Relaxed structures from a DFT study of Cu substituting for Ru at the Σ5 (210)[001] symmetric tilt grain boundary in CsCl-type RuAl

They can include metastable forms and reference structures, such as a clean host or a free molecule. Learned potentials proposed many of the starting structures, and made any amorphous part.

A bicrystal and its third vector (Al102CuRu101), relaxed in r2SCAN:
204
Lattice="8.9491 0 0 0 13.3405 -0.0213 0 -0.0369 23.0837" pbc="T T T"
Al 1.492 8.794 0.238
Al 4.475 8.796 0.242
Al 7.458 8.796 0.242
Ru 0.001 10.868 0.188
Ru 2.982 10.868 0.188
Ru 5.966 10.867 0.191
Al 1.492 2.016 0.324
Al 4.474 2.014 0.325
Al 7.459 2.014 0.325
Ru 0 4.004 0.526
Ru 2.983 4.004 0.526
Ru 5.966 4.001 0.529
Al 1.492 5.797 1.626
Al 4.475 5.798 1.627
Al 7.458 5.798 1.627
Al 1.492 12.453 1.627
Al 4.476 12.452 1.627
Al 7.457 12.452 1.627
Ru 0.001 1.16 2.049
Ru 2.982 1.16 2.048
Ru 5.966 1.162 2.049
Ru 0 7.878 1.98
Ru 2.983 7.878 1.98
Ru 5.966 7.876 1.984
Al 1.492 3.215 2.716
Al 4.474 3.215 2.715
Al 7.459 3.215 2.714
Al 1.492 9.855 2.737
Al 4.478 9.847 2.753
Al 7.454 9.847 2.753
Ru 0 5.164 3.468
Ru 2.984 5.163 3.467
Ru 5.966 5.164 3.469
Ru 0 11.789 3.455
Ru 2.984 11.789 3.455
Ru 5.966 11.79 3.459
Al 1.492 0.49 4.09
Al 4.474 0.489 4.089
Al 7.459 0.488 4.089
Al 1.492 7.197 4.053
Al 4.475 7.198 4.059
Al 7.458 7.198 4.06
Ru 2.985 2.485 4.707
Ru 5.967 2.483 4.706
Ru 8.947 2.485 4.707
Ru 0.007 9.159 4.73
Ru 2.977 9.159 4.73
Ru 5.966 9.155 4.746
Al 4.471 4.456 5.449
Al 7.462 4.456 5.449
Al 1.492 4.45 5.453
Al 1.492 11.112 5.507
Al 4.475 11.106 5.51
Al 7.458 11.106 5.51
Ru 0.007 6.499 6.05
Ru 2.977 6.499 6.05
Ru 5.966 6.507 6.068
Ru 0 13.135 6.069
Ru 2.984 13.136 6.069
Ru 5.966 13.128 6.07
Al 1.492 1.82 6.696
Al 4.474 1.816 6.7
Al 7.459 1.815 6.7
Al 1.492 8.494 6.747
Al 4.427 8.489 6.725
Al 7.505 8.488 6.724
Ru 0 3.796 7.442
Ru 2.983 3.796 7.442
Ru 5.966 3.8 7.438
Ru 2.984 10.431 7.525
Ru 5.967 10.379 7.546
Ru 8.948 10.43 7.525
Al 1.492 5.837 7.987
Al 4.452 5.816 7.965
Al 7.481 5.816 7.965
Al 1.492 12.477 8.028
Al 4.482 12.483 8.03
Al 7.451 12.483 8.03
Ru 0.005 1.15 8.718
Ru 2.979 1.151 8.718
Ru 5.966 1.17 8.723
Ru 5.966 7.785 8.758
Ru 3.01 7.774 8.854
Ru 8.923 7.774 8.853
Al 1.492 3.072 9.462
Al 4.426 3.061 9.458
Al 7.507 3.06 9.458
Al 1.492 9.699 9.607
Al 4.468 9.702 9.654
Al 7.465 9.701 9.655
Ru 5.967 5.086 9.906
Ru 0.009 5.185 9.969
Ru 2.975 5.186 9.969
Ru -0.001 11.825 10.039
Ru 2.985 11.826 10.04
Ru 5.966 11.824 10.039
Al 1.492 0.523 10.582
Al 4.475 0.525 10.577
Al 7.459 0.525 10.577
Ru 4.623 7.092 10.761
Ru 7.31 7.091 10.761
Cu 1.49 7.16 10.814
Ru 0.002 2.421 11.769
Ru 2.981 2.421 11.769
Ru 5.966 2.44 11.763
Al 1.492 4.499 11.786
Al 4.465 4.496 11.774
Al 7.468 4.495 11.774
Al 1.492 11.247 11.85
Al 4.471 11.261 11.86
Al 7.461 11.261 11.859
Ru 2.986 9.239 11.955
Ru 8.947 9.241 11.955
Ru 5.966 9.27 12.049
Al 1.492 7.461 13.136
Al 1.492 0.801 13.174
Al 4.473 0.807 13.169
Al 7.458 0.807 13.169
Al 4.465 7.486 13.154
Al 7.468 7.487 13.154
Ru -0.001 5.389 13.528
Ru 2.984 5.388 13.528
Ru 5.966 5.421 13.486
Ru 0.004 12.093 13.584
Ru 2.98 12.093 13.584
Ru 5.966 12.103 13.583
Al 1.491 10.041 14.23
Al 4.476 10.049 14.237
Al 7.457 10.049 14.237
Al 1.492 3.396 14.25
Al 4.485 3.406 14.25
Al 7.447 3.406 14.251
Ru 2.984 1.471 15
Ru 5.966 1.471 14.996
Ru 8.947 1.471 14.999
Ru 0.006 8.106 14.983
Ru 2.978 8.106 14.983
Ru 5.966 8.111 14.991
Al 1.492 6.072 15.587
Al 4.478 6.073 15.581
Al 7.455 6.073 15.582
Al 1.491 12.774 15.63
Al 4.474 12.774 15.628
Al 7.458 12.774 15.628
Ru 0 4.1 16.243
Ru 2.984 4.1 16.243
Ru 5.966 4.105 16.243
Ru 0 10.778 16.231
Ru 2.983 10.778 16.23
Ru 5.966 10.78 16.235
Al 1.492 8.81 16.974
Al 4.473 8.81 16.974
Al 7.46 8.81 16.974
Al 1.492 2.162 17.053
Al 4.476 2.163 17.052
Al 7.456 2.163 17.051
Ru 0 0.136 17.607
Ru 2.983 0.136 17.608
Ru 5.966 0.137 17.606
Ru 0 6.764 17.578
Ru 2.984 6.764 17.578
Ru 5.967 6.762 17.576
Al 1.492 4.774 18.228
Al 4.473 4.774 18.228
Al 7.46 4.774 18.227
Al 1.492 11.447 18.225
Al 4.474 11.447 18.226
Al 7.458 11.447 18.226
Ru 0.001 9.467 18.966
Ru 2.983 9.467 18.966
Ru 5.967 9.467 18.967
Ru 0.001 2.871 19.081
Ru 2.984 2.871 19.081
Ru 5.967 2.871 19.081
Al 1.492 7.439 19.495
Al 4.475 7.441 19.493
Al 7.458 7.44 19.493
Al 1.491 0.785 19.565
Al 4.475 0.786 19.565
Al 7.458 0.786 19.565
Ru 2.983 12.1 20.25
Ru 2.985 5.478 20.336
Ru 5.966 5.479 20.335
Ru 8.948 5.478 20.336
Ru 0.001 12.1 20.25
Ru 5.966 12.101 20.25
Al 1.492 10.187 20.989
Al 4.474 10.188 20.989
Al 7.459 10.188 20.989
Al 1.492 3.557 21.22
Al 4.476 3.557 21.221
Al 7.457 3.557 21.221
Ru 2.985 8.089 21.472
Ru 5.966 8.092 21.471
Ru 8.947 8.089 21.472
Ru 0 1.425 21.573
Ru 2.983 1.425 21.573
Ru 5.966 1.425 21.576
Al 1.492 12.719 22.117
Al 4.475 12.718 22.117
Al 7.458 12.718 22.117
Ru 1.492 6.124 22.315
Ru 4.481 6.125 22.315
Ru 7.452 6.125 22.315
